Simulation summary

* polar orthorhombic (Pca21) ZrO₂, (011) film at 0% biaxial strain, uniform polarization reversal with oxygen crossing the cation planes, through Pbcm: r2SCAN+rVV10 volume per cation site (at the transition state) 33.09 Å³, calculated band gap (at the transition state) 4.52 eV
* hafnium disilicide in Cmcm, No. 63, freestanding (010) thin film (t = 3.89 nm), 26 atomic layers, both faces Si-terminated and cut 2.10 Å above the next Hf layer, 300 K, current along [001]: r2SCAN (remark: not checked against measurements) ballistic conductance per width 20.2 G₀/nm, ballistic conductance per cross-sectional area 0.403 ×10¹⁵ S/m², ratio to the bulk's ballistic conductance per area 0.965, ratio to the bulk's conductivity (at the same constant relaxation time) 0.897
* aqueous oxidation of the Si-P bond of Si(OH)3-PH2 (a cluster model of phosphorus-doped silicon) by peracetic acid, 3 further explicit waters, etchant at 1 mol/L, multistep oxidation: ωB97M-V/SMD//B3LYP-D4 (remark: this method missed its lab check; the change with temperature is unreliable; B3LYP-D4 and ωB97M-V disagree, so the saddle may be misplaced) Gibbs energy barrier at 80 °C (largest rise from the reactants or any minimum reached first) 98.3 kJ/mol, log10 of the Eyring rate per bond in s⁻¹ (80 °C, 1 mol/L of etchant) -1.7
* otherwise clean Si(111)-2×2 with adatoms, band of the bend of GeH bonded to three Si (2 modes per cell) at the reacting site before the step Cl* + H* → HCl(g) (at an adatom and the nearest rest atom (Si-Cl and Ge-H)), 1.5 nm² cell: PBEsol (remark: not checked against measurements; rough, from few k-points) infrared intensity (per cell, summed over both in-plane directions) 570 km/mol
* β-ZrF4(-111), reaction Zr* + F* + H2(g) → ZrH* + HF(g) at a top Zr atom (originally bonded to 6 F), 1.80 nm² cell: r2SCAN+rVV10 (remark: not checked against measurements) reaction energy of the ligand's uptake 2.38 eV
* hydroxylated wurtzite ZnO(0001) surface with 5.6 OH per nm² in bridge sites, C atom (bonded to H, N and C; one of 2 alike) of intact adsorbed pyridine, coverage 0.92 per nm²: PBEsol ΔSCF on r2SCAN+rVV10 geometries (remark: the slab has an unscreened polarization field; the slab's own field lowers the top's lines by roughly 0.2 eV against the substrate's; a bond of the surface opens; less sure, as electrons probably drifted into a level that the hole pulls down) core-level C 1s binding energy (from the vacuum level of the adsorbate-free surface, calibrated to one measured line) 289.78 eV
* CuInP₂S₆-type monolayer of CuLaP₂Se₆, relaxed from a polar start, dipole pointing up: PBEsol (remark: not checked against measurements; another form is lower than the polar one) lattice constant 6.529 Å, thickness between its outer atomic planes 3.49 Å, out-of-plane 2D polarization (positive upward) -0.650 pC/m, electrostatic potential step (vacuum above minus below) -0.073 V
* O₃ adsorbed on Ir(111) already carrying 2.9 CH₂CHCH₂ adsorbates per square nanometre, 1.03 nm² cell: optB88-vdW//rev-vdW-DF2 (remark: the same calculation in rev-vdW-DF2 missed its lab check on clean surfaces; an adsorbed state may be short-lived; it may split as it lands) adsorption energy (negative if bound) -3.01 eV
* silylation channel of the gas-phase MoOF₄ + SiH₂Cl₂ reaction leading to MoO(SiHCl₂)F₃ + HF: transition-state theory with Eckart tunneling on ωB97M-V//ωB97X-D3(BJ) (ωB97X-V for some structures) (remark: not checked against measurements) log10 of the reaction probability per collision (100 °C, high-pressure limit) -32.3, log10 of the reaction probability per collision (200 °C, high-pressure limit) -26.6, log10 of the reaction probability per collision (300 °C, high-pressure limit) -22.8, log10 of the reaction probability per collision (400 °C, high-pressure limit) -20.1
* ScAl in Pm-3m, Re migration by the vacancy mechanism, on Al's site, paired with a vacancy of Al: r2SCAN (remark: not checked against measurements; activation energies built on it missed their lab check) migration barrier (in all three dimensions) 3.06 eV, top of the highest hop in which the guest moves (above the lowest guest-vacancy pair) 3.06 eV
* pristine RuAl(110), ordered monolayer of the carboxylic acid C8H8O2 (R-COOH → RCOO* + ½ H2, R = benzyl), 3.99 molecules per nm², 2 per cell: rev-vdW-DF2 (remark: not checked against measurements; r2SCAN+rVV10's magnetism here may be an artefact) reaction energy per molecule (from the uncoated surface and the gas, negative if favourable) -1.81 eV, reaction energy per area (from the uncoated surface and the gas, negative if favourable) -7.2 eV/nm², work function of the uncoated surface 4.95 eV
* molybdenum mononitride in Pnma, No. 62, point defect Ge_Mo, rich limits set by the pure elements or spontaneous vacancies, ignoring other compounds: r2SCAN (remark: not checked against measurements; the perfect host can distort, which makes this less sure) solution energy (Mo-rich, Ge from bulk Ge) 3.70 eV, solution energy (N-rich, Ge from bulk Ge) 2.67 eV
* monoclinic gallia, point defect Sb_Ga, on the Ga site with 6 O neighbours at a mean 2.00 Å, net spin 1 μB at charge +1 and 0 μB at charge 0: HSE06 (remark: one charge is never the lowest (negative U); the host also self-traps holes; such values missed their lab check) emission width at 0 K (hole capture at charge 0) 0.57 eV
* amorphous mixed oxide of indium, gallium and zinc in the atomic proportions 3:2:1, O atom (bonded to 4 In at 2.11 to 2.40 Å), defect-free, quenched sample 7: r2SCAN (remark: such values missed their lab check; a learned potential made the glass) quadrupole coupling C_Q of ¹⁷O -2.82 MHz, field-gradient asymmetry η 0.43
* 4H-SiC in P63mc, Ti on Si's site next to interstitial O, 4H polytype, charge +1, Cs symmetry, local vibrational mode: the 2nd highest of 2, mostly of atoms other than the defect's O: RPBE at r2SCAN's lattice (remark: may lie within the host's longitudinal optical band) harmonic wavenumber 956 cm-1
* Hf(HCl)(NH)Cl/HfN(100) with mixed Hf/N termination: rev-vdW-DF2 shortest bond from adsorbate Hf to surface N 2.09 Å, shortest bond from adsorbate Hf to surface Hf 3.05 Å, shortest bond from adsorbate Cl to surface Hf 2.70 Å, shortest bond from adsorbate N to surface Hf 2.12 Å, longest Hf-Cl bond length within the adsorbate 2.84 Å, Cl-H bond length within the adsorbate 1.30 Å
* nickel disilicide in Fm3̄m, No. 225, point defect Rh_Si: PBEsol on r2SCAN geometries (remark: not checked against measurements; may not be converged with the cell's size) solution energy (against bulk Rh and bulk Si) -0.92 eV
* B1 magnesium monoxide, Ga_Mg–Sc_Mg complex, charge -1, spin 1/2, about C2v symmetry, nucleus: Sc with 6 O at 2.15 to 2.32 Å, part of the defect and with the most spin: HSE06 (remark: not checked against measurements; the sign means little, as η is near 1) quadrupole coupling eQVzz/h of ⁴⁵Sc -8.02 MHz, field-gradient asymmetry η 0.98
* nitrogen substituting for oxygen in amorphous gallium zinc oxide with Ga:Zn = 5:1, mean over sites, Fermi level at the conduction band minimum, against ½N2 and ½O2: HISS (remark: a learned potential made the glass; not checked against measurements, and a related check on crystals missed) formation energy (charge +1) 6.91 eV, formation energy (charge -1) 2.86 eV
* Fe(110) + adatom, reaction Fe* + 2 HCl(g) + NH3(g) → FeCl2(NH3)(g) + H2(g) at the added Fe atom (originally bonded to 4 Fe), 1.44 nm² cell: r2SCAN+rVV10 (remark: not checked against measurements) overall reaction energy per atom removed -1.31 eV
* the aqueous cleavage of the Si-Si bond of SiH(OSiH3)(SiH3)-SiH3 (a cluster model of silicon's native oxide) by OH⁻ with N(CH3)4⁺, 3 further explicit waters, etchant at 1 mol/L, its parts already together, associative path: PBE0-D3(BJ)/SMD//B3LYP-D4 (remark: this method missed its lab check; in ωB97M-V/SMD it lies below a neighboring minimum, so is no barrier from that side) Gibbs energy of the first transition state relative to the separated reactants (Si-O forms and H transfer, 25 °C) 27.5 kJ/mol, Gibbs energy of the third transition state relative to the separated reactants (H transfer, 25 °C) -2.8 kJ/mol
* amorphous mixed oxide of indium, gallium and zinc in the atomic proportions 2:1:3, H atom (neighbours In at 1.86 Å (which has 5 O); nearest O at 2.40 and 2.54 Å) at interstitial H (charge -1; as H on metal; nearest metals In at 1.9 Å, In at 2.5 Å, In at 2.5 Å, Zn at 2.5 Å and Ga at 2.7 Å): LAK on r2SCAN geometries (remark: such values missed their lab check, which had only other elements; a learned potential made the glass; usually not the lowest form at this charge) quadrupole coupling C_Q of ²H 0.036 MHz, field-gradient asymmetry η 0.29
* gaseous Fe(C7H7O2)2 (C7H7O2 has SMILES COC([O-])=C1C=CC=C1), from the crystal with space group C2/c, 4 formula units per primitive cell: rev-vdW-DF2 dipole moment 2.53 D, mean Fe-C bond length 2.037 Å
* amorphous mixed oxide of indium, gallium and zinc in the atomic proportions 3:1:2, O atom (neighbours Ga at 1.86 Å (which has 4 O), Ga at 1.89 Å (4 O), Ga at 1.98 Å (3 O); 3.29 Å from the defect) at an O vacancy (charge 0; the missing O was bonded to 2 In, 1 Ga and 1 Zn; nearest metals In at 1.7 Å, Ga at 1.8 Å, In at 2.7 Å, Zn at 2.7 Å and Ga at 3.6 Å), 1 eV broadening, energy scale calibrated to ZnO's measured peak: r2SCAN with half a core hole (remark: not checked against measurements; a learned potential made the glass) peak cross-section of the O K-edge absorption (1st of 2 peaks) 1.43 Mb, peak cross-section of the O K-edge absorption (2nd of 2 peaks) 0.99 Mb
* SrF2(111), reaction SrBr2* → Sr vacancy + SrBr2(g) at a top Sr atom (originally bonded to 7 F), 1.29 nm² cell: rev-vdW-DF2//r2SCAN+rVV10 (remark: not checked against measurements; a state may be metastable) desorption energy of the etch product 5.91 eV
* sixfold-coordinated site on the α-AlF₃ (011̄2) surface, reaction Al* + 3 F* + THF(g) → Al vacancy + AlF3(THF)(g) at a top Al atom (originally bonded to 6 F), 1.92 nm² cell: RPBE//r2SCAN+rVV10 (remark: not checked against measurements) overall reaction energy per atom removed 2.08 eV
* monoclinic HfO₂(1̄11) hydroxylated to 2.3 bridged and 2.3 terminal OH groups/nm², surface Hf atom (bonded to 6 O, and to O of the adsorbate; 1.8 Å below the adsorbate-free surface's top heavy atom) beside intact adsorbed SiMe3(OH), coverage 0.76 per nm²: r2SCAN ΔSCF on r2SCAN+rVV10 geometries (remark: its lab check passed, but had no case like this; its calibration, in a metal, may not carry over; less sure for a transition metal in a compound) core-level Hf 4f7/2 binding energy (from the vacuum level of the adsorbate-free surface, calibrated to one measured line) 21.52 eV
* rhombohedral lanthanum aluminum oxide in R3̄c, No. 167, F_O–V_La complex, in its lowest form at each charge: HSE06 (remark: not checked against measurements) transition level above valence band (0/-1) 0.54 eV
* cubic gallium monoarsenide, Cu_Ga–O_As complex, charge -1, atom: O with 3 Ga at 2.01 Å, part of the defect: HSE06 ΔSCF on r2SCAN geometries (remark: such values missed their lab check; one k-point can split like atoms by about 0.3 eV) core-level O 1s binding-energy shift (relative to O on As's site at charge +1) -0.42 eV
* gaseous WF5(NHtBu), name: (tert-butylamido)pentafluorotungsten: binary-encounter-Bethe (BEB) theory on G0W0 levels//ωB97X-D3(BJ) (remark: not checked against measurements) electron-impact ionization rate coefficient (Maxwellian electrons, kT = 2 eV) 1.7e-16 m³/s, electron-impact ionization rate coefficient (Maxwellian electrons, kT = 3 eV) 2e-15 m³/s, electron-impact ionization rate coefficient (Maxwellian electrons, kT = 5 eV) 1.8e-14 m³/s, electron-impact ionization rate coefficient (Maxwellian electrons, kT = 10 eV) 1.2e-13 m³/s
* single tungsten adatom on tantalum (110) subjected to 3% in-plane biaxial compression: transition-state theory on PBEsol with r2SCAN+rVV10's prefactor (remark: not checked against measurements) rate per path of hopping in the easiest direction (25 °C) 0.92 s⁻¹, rate per path of hopping in the easiest direction (100 °C) 280 s⁻¹, rate per path of hopping in the easiest direction (250 °C) 190000 s⁻¹, rate per path of hopping in the easiest direction (400 °C) 7e+06 s⁻¹
* a-Ga-Zn-O (cation ratio Ga:Zn = 2:1), Ga atom (bonded to 4 O at 1.80 to 1.91 Å), defect-free, quenched sample 3: r2SCAN (remark: such values missed their lab check; a learned potential made the glass) quadrupole coupling C_Q of ⁷¹Ga -19.8 MHz, field-gradient asymmetry η 0.89